## amorphous SiO2 with 4.1 OH per nm², C atom (in a molecule with no bond to the surface; bonded to 3 H and C) of intact adsorbed BuPO3H2, coverage 0.69 per nm²
HSE06 ΔSCF on r2SCAN+rVV10 geometries results
remark: its lab check passed, but had no case like this; one small patch, and a learned potential made the glass; the surface is metastable, as it has a lower form
core-level C 1s binding energy (from the vacuum level of the adsorbate-free surface, calibrated to one measured line): 289.78 eV